{"compound": "AgCuCr4Se8", "space_group": "F-43m, no. 216", "method": "r²SCAN", "average phonon frequency of the Ag atoms [1/cm]": 108, "average phonon frequency of the Cu atoms [1/cm]": 131, "average phonon frequency of the Cr atoms [1/cm]": 203, "average phonon frequency of the Se atoms [1/cm]": 154}
{"compound": "BaNiF4", "space_group": "Cmc21, no. 36", "method": "r2SCAN+U and HSE06", "highest LO frequency of the IR-active modes [1/cm]": 524}